First-principles data

A neutral Zn vacancy in CdZn3Se3Te (R3m) (32-atom cell) was studied in r2SCAN, where its average nearest-neighbor outward relaxation at the defect site equals -0.095 Å and its maximum change in position of a host atom equals 0.316 Å.

A neutral P vacancy defect in Al3GaP2As2 (Cmm2, No. 35) (32-atom cell) was studied in r2SCAN, where its average nearest-neighbor outward relaxation at the defect site equals -0.162 Å and its maximum change in position of a host atom equals 0.225 Å.

A neutral Ru vacancy defect in RuCs2Cl5Br (I4mm, No. 107) (36-atom cell) was studied in r2SCAN, where its average nearest-neighbor outward relaxation at the defect site equals -0.224 Å and its maximum change in position of a host atom equals 2.198 Å.

Within r2SCAN, a neutral Nb-on-Ta antisite in TaNb3W2C3 (P3m1) (36-atom cell) is found to have an average nearest-neighbor outward relaxation at the defect site of 0.012 Å and a maximum change in position of a host atom of 0.012 Å.

Within r2SCAN, a neutral Ir vacancy defect in BiIrO4 (P-1, No. 2) (36-atom cell) is found to have an average nearest-neighbor outward relaxation at the defect site of 0.144 Å and a maximum change in position of a host atom of 0.327 Å.

Within r²SCAN+D3(BJ), a neutral Hg vacancy (4-fold site) in Hg2TeBr3 (P21/c) (24-atom cell) is found to have an average nearest-neighbor outward relaxation at the defect site of 0.139 Å and a maximum change in position of a host atom of 1.273 Å.

Within r2SCAN, a neutral Sc vacancy defect (site 2 of 3) in ordered Sc0.75In0.25N (Cmmm, No. 65) (32-atom cell) is found to have an average nearest-neighbor outward relaxation at the defect site of 0.153 Å and a maximum change in position of a host atom of 0.173 Å.

Within r2SCAN, neutral antisite Fe on the Ti sublattice (site 2 of 2) in FeTi3S6 (P-31c, No. 163) (40-atom cell) is found to have an average nearest-neighbor outward relaxation at the defect site of 0.012 Å and a maximum change in position of a host atom of 0.166 Å.

Within PBEsol, a neutral Au vacancy defect (site 2 of 5) in Sn2In6AgAu7 (Pmm2, No. 25) (32-atom cell) is found to have an average nearest-neighbor outward relaxation at the defect site of -0.074 Å and a maximum change in position of a host atom of 0.286 Å.

Within r2SCAN, a neutral Ti vacancy (next to 8 Ge and 4 Ti) in HfTi3Ge4 (Pmmm) (32-atom cell) is found to have an average nearest-neighbor outward relaxation at the defect site of -0.068 Å and a maximum change in position of a host atom of 0.183 Å.

A neutral Ba vacancy in Ba4GeP (P4/mmm) (24-atom cell) was studied in r2SCAN, where its average nearest-neighbor outward relaxation at the defect site equals -0.151 Å and its maximum change in position of a host atom equals 0.404 Å.

Within r2SCAN, a neutral O vacancy (2-fold site) in BaSrGa4O8 (P-31m) (42-atom cell) is found to have an average nearest-neighbor outward relaxation at the defect site of -0.479 Å and a maximum change in position of a host atom of 0.479 Å.

Within HSE06, neutral antisite Sn on the Pb sublattice (site 2 of 4) in SnPb2S2Te (P3m1, No. 156) (36-atom cell) is found to have an average nearest-neighbor outward relaxation at the defect site of -0.060 Å.

Within r2SCAN, neutral antisite Al on the Te sublattice in SnAl2Te (I-42d, No. 122) (32-atom cell) is found to have an average nearest-neighbor outward relaxation at the defect site of -0.104 Å and a maximum change in position of a host atom of 0.105 Å.

Within HSE06, a neutral Pt-on-S antisite (site 5 of 5) in Sn2Pt2S7Te (Cm) (24-atom cell) is found to have an average nearest-neighbor outward relaxation at the defect site of -0.009 Å and a maximum change in position of a host atom of 0.117 Å.

A neutral Zn-on-S antisite in H2ZnSO5 (C2/c) (36-atom cell) was studied in r2SCAN, where its average nearest-neighbor outward relaxation at the defect site equals 0.383 Å and its maximum change in position of a host atom equals 0.464 Å.

Within r2SCAN, a neutral Bi vacancy (site 1 of 4) in Ca4Ni3Bi8 (P-4m2) (30-atom cell) is found to have an average nearest-neighbor outward relaxation at the defect site of -0.019 Å and a maximum change in position of a host atom of 0.456 Å.

Within r2SCAN, a neutral O vacancy defect (next to 1 Hf and 1 Mo) in MoHf2Ba3O9 (P-3m1, No. 164) (30-atom cell) is found to have an average nearest-neighbor outward relaxation at the defect site of 0.039 Å and a maximum change in position of a host atom of 0.178 Å.

A neutral Fe vacancy in Nb6FeRh (Pm-3) (32-atom cell) was studied in r2SCAN, where its average nearest-neighbor outward relaxation at the defect site equals 0.054 Å and its maximum change in position of a host atom equals 0.059 Å.

A neutral Br vacancy defect in TlGeF2Br (P-1, No. 2) (30-atom cell) was studied in r²SCAN+rVV10, where its average nearest-neighbor outward relaxation at the defect site equals -0.263 Å and its maximum change in position of a host atom equals 0.441 Å.

Within r2SCAN, a neutral Ga vacancy defect (site 1 of 3) in AlGa3P3Sb (Pmm2, No. 25) (32-atom cell) is found to have an average nearest-neighbor outward relaxation at the defect site of -0.255 Å and a maximum change in position of a host atom of 0.425 Å.

Within r2SCAN, a neutral N vacancy (site 2 of 2) in Zr4AuN3 (P63/mmc) (48-atom cell) is found to have an average nearest-neighbor outward relaxation at the defect site of 0.073 Å and a maximum change in position of a host atom of 0.088 Å.

Within r2SCAN, neutral antisite Si on the Ge sublattice (site 3 of 6) in ordered Ge0.75Si0.25 (R3m, No. 160) (72-atom cell) is found to have an average nearest-neighbor outward relaxation at the defect site of -0.035 Å and a maximum change in position of a host atom of 0.039 Å.

Within PBEsol, a neutral Al vacancy defect (site 3 of 3) in Al3Co4Hf (P4/mmm, No. 123) (32-atom cell) is found to have an average nearest-neighbor outward relaxation at the defect site of 0.001 Å and a maximum change in position of a host atom of 0.062 Å.

Within r2SCAN, a neutral In vacancy in InAl5PAs5 (P3m1) (48-atom cell) is found to have an average nearest-neighbor outward relaxation at the defect site of -0.272 Å and a maximum change in position of a host atom of 0.407 Å.

Within r2SCAN, a neutral Cu vacancy (next to 2 P and 2 Si) in Ca2Cu4Si3P (P4mm) (30-atom cell) is found to have an average nearest-neighbor outward relaxation at the defect site of -0.006 Å and a maximum change in position of a host atom of 0.076 Å.

A neutral Ba vacancy defect in Ca4Sr2Ba (P3m1, No. 156) (28-atom cell) was studied in r2SCAN (remark: doubtful: the cell, or its vacuum, may be too small for this result), where its average nearest-neighbor outward relaxation at the defect site equals -0.008 Å.

Within r2SCAN, a neutral Ti vacancy in TiTaC2 (P4/mmm) (32-atom cell) is found to have an average nearest-neighbor outward relaxation at the defect site of 0.080 Å and a maximum change in position of a host atom of 0.087 Å.

A neutral Ir vacancy in IrWO5 (Amm2) (28-atom cell) was studied in r2SCAN, where its average nearest-neighbor outward relaxation at the defect site equals 0.102 Å and its maximum change in position of a host atom equals 0.222 Å.

A neutral O vacancy (site 3 of 7) in Gd2CuS2Te2O14 (P-1) (42-atom cell) was studied in PBEsol, where its average nearest-neighbor outward relaxation at the defect site equals -0.303 Å and its maximum change in position of a host atom equals 0.692 Å.

Neutral antisite Sb on the In sublattice (site 1 of 3) in ordered InAs0.4Sb0.6 (C2/m, No. 12) (30-atom cell) was studied in PBEsol, where its average nearest-neighbor outward relaxation at the defect site equals 0.006 Å and its maximum change in position of a host atom equals 0.058 Å.

A neutral La vacancy defect (next to 10 Ge, 4 Pd and 1 Rh) in PdRhLa2Ge4 (Pm, No. 6) (32-atom cell) was studied in r2SCAN, where its average nearest-neighbor outward relaxation at the defect site equals -0.008 Å and its maximum change in position of a host atom equals 0.077 Å.